DFT results

| formula | system | functional | remark | result |
|---|---|---|---|---|
| amorphous InGaZnO_x (In/Ga/Zn molar ratio 1/4/1) | In atom (bonded to 5 O; to 6 O without the defect; 3.95 Å from the defect) at an O vacancy holding one H (charge +1; as H on metal; the missing O was bonded to 1 In and 2 Ga; nearest metals Zn at 2.0 Å, In at 2.3 Å, Ga at 2.7 Å, Ga at 3.1 Å and Ga at 3.4 Å) | LAK on r2SCAN geometries | such values missed their lab check, which had only other elements; a learned potential made the glass; includes a lasting rearrangement of the glass | quadrupole coupling constant C_Q of ¹¹⁵In -332 MHz |
| reduced-density amorphous InGaZnO4 (ρ = 4.75 g cm⁻³) | In atom (bonded to 5 O at 2.01 to 2.42 Å), defect-free, quenched sample 5 | r2SCAN with semicore states | such values missed their lab check, which had only other elements; a learned potential made the glass | quadrupole coupling constant C_Q of ¹¹⁵In 304 MHz |
| amorphous oxide of In and Ga in the atomic ratio 1:5 | In atom (bonded to 6 O; 2.48 Å from the defect) at interstitial H (charge +1; as a hydroxyl; nearest metals Ga at 2.4 Å, Ga at 2.5 Å, In at 2.5 Å, Ga at 2.8 Å and Ga at 2.9 Å) | LAK on r2SCAN geometries | such values missed their lab check, which had only other elements; a learned potential made the glass | quadrupole coupling constant C_Q of ¹¹⁵In -158 MHz |
| amorphous InGaZnO_x (In/Ga/Zn molar ratio 2/1/3) | In atom (bonded to 5 O; to 6 O without the defect; 3.70 Å from the defect) at interstitial H (charge -1; as H on metal; nearest metals Ga at 1.6 Å, Ga at 2.0 Å, Zn at 2.6 Å, Zn at 3.1 Å and In at 3.3 Å) | LAK on r2SCAN geometries | such values missed their lab check, which had only other elements; a learned potential made the glass; usually not the lowest form at this charge | quadrupole coupling constant C_Q of ¹¹⁵In 260 MHz |
| amorphous In-Ga-Zn oxide (In:Ga:Zn = 2:1:2) | In atom (bonded to 5 O; 3.69 Å from the defect) at interstitial H (charge +1; as a hydroxyl; nearest metals Ga at 2.3 Å, Ga at 2.5 Å, Zn at 2.7 Å, Ga at 3.3 Å and In at 3.3 Å) | r2SCAN | such values missed their lab check, which had only other elements; a learned potential made the glass; includes a lasting rearrangement of the glass; the sign means little, as η is near 1 | quadrupole coupling constant C_Q of ¹¹⁵In 234 MHz; electric field gradient asymmetry parameter 0.99 |
| amorphous InGaZnO_x (In/Ga/Zn molar ratio 1/2/1) | In atom (bonded to 5 O; 3.94 Å from the defect) at an O vacancy (charge 0; the missing O was bonded to 1 In and 2 Ga; nearest metals In at 1.6 Å, Ga at 1.7 Å, Ga at 2.1 Å, Ga at 3.5 Å and Ga at 3.7 Å) | r2SCAN | such values missed their lab check, which had only other elements; a learned potential made the glass; the sign means little, as η is near 1 | quadrupole coupling constant C_Q of ¹¹⁵In -278 MHz; electric field gradient asymmetry parameter 0.99 |
| amorphous oxide of In and Ga in the atomic ratio 2:1 | In atom (bonded to 6 O; 3.02 Å from the defect) at interstitial H (charge -1; as H on metal; nearest metals In at 1.8 Å, In at 2.2 Å, In at 2.5 Å, In at 3.0 Å and In at 3.2 Å) | LAK on r2SCAN geometries | such values missed their lab check, which had only other elements; a learned potential made the glass; usually not the lowest form at this charge; includes a lasting rearrangement of the glass | quadrupole coupling constant C_Q of ¹¹⁵In 135 MHz |
| amorphous oxide of In and Ga in the atomic ratio 3:1 | In atom (bonded to 6 O at 2.07 to 2.40 Å), defect-free, quenched sample 3 | LAK on r2SCAN geometries | such values missed their lab check, which had only other elements; a learned potential made the glass | quadrupole coupling constant C_Q of ¹¹⁵In 202 MHz |
| amorphous InGaZnO_x (In/Ga/Zn molar ratio 1/1/2) | In atom (bonded to 6 O at 2.11 to 2.48 Å), defect-free, quenched sample 6 | r2SCAN with semicore states | such values missed their lab check, which had only other elements; a learned potential made the glass | quadrupole coupling constant C_Q of ¹¹⁵In 207 MHz |
| amorphous InGaZnO_x (In/Ga/Zn molar ratio 2/3/1) | In atom (with a share of the trapped electrons; neighbours O at 2.14, 2.16, 2.17 and 2.28 Å; nearest metal In at 2.95 Å; 1.53 Å from the defect) at an O vacancy holding one H (charge -1; as H on metal; the missing O was bonded to 2 In, 1 Ga and 1 Zn; nearest metals In at 1.5 Å, In at 1.8 Å, In at 2.6 Å, In at 2.8 Å and Ga at 3.4 Å) | LAK on r2SCAN geometries | such values missed their lab check, which had only other elements; a learned potential made the glass; metals trap two of the electrons, and in HSE06 such forms are almost never as stable as charge +1 | quadrupole coupling constant C_Q of ¹¹⁵In -91 MHz; electric field gradient asymmetry parameter 0.84 |
| amorphous InGaZnO_x (In/Ga/Zn molar ratio 3/1/1) | In atom (bonded to 5 O; 3.23 Å from the defect) at interstitial H (charge -1; as H on metal; nearest metals Ga at 1.7 Å, In at 1.8 Å, Zn at 2.7 Å, In at 3.2 Å and In at 3.3 Å) | HSE06 on r2SCAN geometries | such values missed their lab check, which had only other elements; a learned potential made the glass; usually not the lowest form at this charge | quadrupole coupling constant C_Q of ¹¹⁵In -281 MHz |
| amorphous In-Zn oxide (In:Zn = 1:3) | In atom (bonded to 6 O at 2.16 to 2.23 Å), defect-free, quenched sample 2 | r2SCAN | such values missed their lab check, which had only other elements; a learned potential made the glass | quadrupole coupling constant C_Q of ¹¹⁵In -114 MHz; electric field gradient asymmetry parameter 0.64 |
| amorphous InGaZnO_x (In/Ga/Zn molar ratio 3/2/1) | In atom (bonded to 6 O; 3.74 Å from the defect) at an O vacancy holding two H (charge 0; as two H on metals; the missing O was bonded to 2 In, 1 Ga and 1 Zn; nearest metals Zn at 1.9 Å, Ga at 2.1 Å, In at 2.5 Å, In at 3.1 Å and In at 3.6 Å) | LAK on r2SCAN geometries | such values missed their lab check, which had only other elements; a learned potential made the glass | quadrupole coupling constant C_Q of ¹¹⁵In 129 MHz |
| amorphous In2O3 | In atom (bonded to 5 O; 3.93 Å from the defect) at an O vacancy (charge 0; the missing O was bonded to 4 In; nearest metals In at 1.6 Å, In at 1.8 Å, In at 2.2 Å, In at 2.5 Å and In at 3.6 Å) | HSE06 on r2SCAN geometries | such values missed their lab check, which had only other elements; a learned potential made the glass | quadrupole coupling constant C_Q of ¹¹⁵In 333 MHz |
| amorphous InGaZnO_x (In/Ga/Zn molar ratio 3/1/2) | In atom (bonded to 5 O; 3.65 Å from the defect) at interstitial H (charge -1; as a hydroxyl; nearest metals Zn at 2.3 Å, Zn at 2.5 Å, In at 2.6 Å, In at 2.6 Å and In at 2.9 Å) | HSE06 on r2SCAN geometries | such values missed their lab check, which had only other elements; a learned potential made the glass; it may ionize in a larger cell; metals trap two of the electrons, and in HSE06 such forms are almost never as stable as charge +1 | quadrupole coupling constant C_Q of ¹¹⁵In 169 MHz |
| amorphous InGaZnO_x (In/Ga/Zn molar ratio 5/1/6) | In atom (bonded to 5 O; 4.00 Å from the defect) at an O vacancy holding one H (charge -1; as H on metal; the missing O was bonded to 3 In; nearest metals In at 1.9 Å, In at 2.2 Å, In at 2.4 Å, In at 2.5 Å and Ga at 3.6 Å) | HSE06 on r2SCAN geometries | such values missed their lab check, which had only other elements; a learned potential made the glass; it may ionize in a larger cell; metals trap two of the electrons, and in HSE06 such forms are almost never as stable as charge +1; includes a lasting rearrangement of the glass | quadrupole coupling constant C_Q of ¹¹⁵In -189 MHz |